Task: estimate the HISS result for a (0001) thin film of cobalt (roughly 10 angstroms thick).
Answer: computed VBM–CBM gap 0.00 eV

Q: What does DFT-PBEsol give for a (001)-oriented surface of Sc3Hf2N4 (space group No. 12) (film 6.7 angstroms in thickness)?
A: The average DOS within approximately ±0.2 eV of the Fermi level is 0.717 states/eV per atom.

Task: estimate the rVV10 result for Pt4S3Se4Te (space group No. 8) (remark: doubtful: it relaxed to a cell whose proportions differ from the given one's by over 8%).
Answer: average DOS within approximately ±0.4 eV of the Fermi level 0.263 states/eV per atom

Q: What does DFT-PBEsol give for a (010)-oriented surface of Y2ScAlN4 (space group No. 12) (film 4.9 angstroms in thickness)?
A: The E_surf is 2.45 J m⁻².

Q: What does DFT-PBEsol give for NbW3Co8 (space group P-4m2)?
A: The V/N is 11.8 Å3/atom.

Q: What does r²SCAN+rVV10 give for silicon-site arsenic (site 1 of 3) in Mn11Si5 (space group No. 221) (on 1 of 10 sublattice sites) (remark: doubtful: the cells may be in different spin or electronic states, so their differences needn't come from the stated change)?
A: The substitution energy E_sub is 0.33 eV.

Task: estimate the PBE0 result for Cs2InBr3Cl2 (space group No. 8).
Answer: excess enthalpy over a mechanical mixture of I4mm Cs2InCl5 and I4mm Cs2InBr5 1.350 meV/atom

Q: What does DFT-PBEsol give for a (001)-oriented surface of wolframite indium tantalate (space group No. 13) (film 10.3 angstroms in thickness)?
A: The average nearest-neighbour interatomic distance is 1.940 Å, the vertical distance between the film's topmost and bottommost nuclei is 9.473 Å and the shortest interatomic distance is 1.827 Å.

Task: estimate the DFT-HSE06 result for a neutral missing indium atom in Zr6InAl (space group No. 200) (vs. pure elements, 32 atoms/cell) (remark: doubtful: it includes the strain energy of another functional's geometry).
Answer: energy of formation 3.83 eV

Q: What does PET-MAD-S 1.6 (machine-learned potential) give for a neutral missing sulfur atom in rocksalt lanthanum monosulfide (32-atom supercell, S-rich conditions)?
A: The energy of formation is 5.27 eV.

Q: What does DFT-r2SCAN give for CsNaZnS2 (space group No. 15)?
A: The average electron effective mass is 0.28 m_e.

Q: What does r²SCAN+SOC give for Ag5Cu4 (space group No. 164) (remark: doubtful: it includes the strain energy of another functional's geometry)?
A: The enthalpy of formation is 0.09 eV atom⁻¹.